## La2MgO6Zr (No. 148), under biaxial strain of +1.5% in the (0001) plane, other dimensions fixed
r2SCAN+rVV10 results
calculated direct gap Eg,dir: 4.679 eV

## RbTe (P-62m), at 1 GPa
vdW-DF-C09 results
calculated direct gap Eg,dir: 0.913 eV

## ordered Ga0.25Al0.75As0.5P0.5 (No. 6), -4.5% [010] uniaxial strain, lateral dimensions fixed
DFT-PBEsol results
calculated direct gap Eg,dir: 0.879 eV

## Ge2SeSnTe2 (No. 8)
HSE06@PBE results
calculated direct gap Eg,dir: 0.727 eV

## Be4Zn2Se5Te (P3m1), +1% biaxial strain in the (0001) plane
evGW0@r2SCAN results
calculated direct gap Eg,dir: 3.449 eV

## HgSe3Zn2 (No. 1)
DD-r2SCANH results
calculated direct gap Eg,dir: 1.353 eV

## C10H12P2O4 (P-1), at 1 GPa
SOGGA11 results
calculated direct gap Eg,dir: 3.836 eV

## C7H8O2Te (No. 2)
HLE17 results
calculated direct gap Eg,dir: 2.332 eV

## C7H4BrNS (P21), at 1.5 GPa
HSE06+D3 results
calculated direct gap Eg,dir: 3.247 eV
directionally averaged hole effective mass (harmonic mean): 2.757 m_e

## Al7P6Sb (No. 8)
GW (G₀W₀@HSE06) results
calculated direct gap Eg,dir: 1.507 eV

## CaCu2GeSe4 (No. 82)
optB88-vdW results
calculated direct gap Eg,dir: 0.519 eV

## CsZnCdBO3Cl2 (R3), at 1.5 GPa
DFT-HSE06 results
calculated direct gap Eg,dir: 5.439 eV

## Ba2O6SeZn (No. 166)
DD-r2SCANH results
calculated direct gap Eg,dir: 3.849 eV

## cinnabar-type HgSe, using the HgS cell parameters
PBE0@PBE results
calculated direct gap Eg,dir: 1.762 eV
measured: unstrained HgSe (F-43m): band gap 0.0 eV (zero-gap material)

## ordered Mg0.5Cd0.5S (No. 123), at 3 gigapascals
SCAN results
calculated direct gap Eg,dir: 2.061 eV

## Sr3Sn2GeF18 (R32)
rVV10 results
calculated direct gap Eg,dir: 5.400 eV